When Mo₂FeAgO₈ in P2/c is calculated with r2SCAN+U, the lowest optical phonon frequency is 68 cm⁻¹.
We ran r2SCAN+U on MnNbCl6 in R-3 and found that its lowest optical phonon frequency is 90 cm⁻¹.
We ran r2SCAN+D4 on GeSiSe₃ in C2/m and found that its lowest optical phonon frequency is 31 cm⁻¹, its highest phonon frequency at Γ with the non-analytical term correction is 497 cm⁻¹, its total width of the hyperbolic bands is 118.3 cm⁻¹ and its frequency of the softest polar mode is 65 cm⁻¹.
When VZrO₄ in P2/c is calculated with r2SCAN+U, the lowest optical phonon frequency is 150 cm⁻¹.
When InScSe₂ in R-3m is calculated with r2SCAN+rVV10, the lowest optical phonon frequency is 46 cm⁻¹ and the highest phonon frequency at Γ with the non-analytical term correction is 295 cm⁻¹.
When huebnerite WMnO₄ is calculated with r2SCAN+U+rVV10, the lowest optical phonon frequency is 93 cm⁻¹.
We ran r2SCAN+U on ahrensite (Fe₂SiO₄) and found that its lowest optical phonon frequency is 144 cm⁻¹.
We ran r2SCAN+U on MoGd₂O₆ in C2/c and found that its lowest optical phonon frequency is 74 cm⁻¹.